Simulation summary

Q: What does r²SCAN give for TaAsO4 (P-1)?
A: The formation energy is -2.31 eV/atom.

Task: estimate the r²SCAN result for Nb2PtAu2 (Immm).
Answer: formation energy -0.35 eV/atom